Q: What does LDA give for an isolated sheet of Sb₂Te₃ (antimony tritelluride) (+0.5% biaxial strain in its plane)?
A: The E_vac − E_VBM is 5.1 eV.

Task: estimate the PET-OMAD-S (machine-learned potential) result for Ta₃Nb₂VN₆ (P-6) (+1% uniaxial strain along [0001]).
Answer: E_strained − E_unstrained 1.765 meV atom⁻¹ and axial stress under uniaxial loading (tensile positive) 5.226 GPa

Q: What does PBE give for WC-type tantalum monoarsenide?
A: The D(E) averaged from about 0.2 eV below to about 0.2 eV above E_F is 0.150 states/eV per atom and the avg. Fermi velocity v_F is 3.830 10⁵ m/s.

Q: What does PET-MAD-S 1.6 (machine-learned potential) give for LaRhSi₃ (I4mm)?
A: The atomic volume is 18 A^3/atom.

Task: estimate the MACE-MPA-0 (machine-learned potential) result for V₂WNb₂C₅ (R-3m).
Answer: atomic volume 10 A^3/atom

Task: estimate the PBE result for Zr₂TiSnS₈ (C2/c).
Answer: calculated density 3.601 g/cm3, average nearest-neighbor distance 2.506 Å, length of lattice vector a 12.81 Å, lattice parameter b 7.474 Å, length of lattice vector c 12.41 Å and ∠(a, c) of the conventional cell 109.9 deg

Task: estimate the vdW-DF-cx result for MnFe2 (C2/m) (-2.25% uniaxial strain along [100], other dimensions held) (remark: doubtful).
Answer: D(E) averaged from about 0.4 eV below to about 0.4 eV above E_F 1.252 states/eV per atom and largest on-site spin moment 1.253 Bohr magnetons

Task: estimate the mBJ result for Na2AuP (Cmcm).
Answer: theoretical min. direct gap 1.279 eV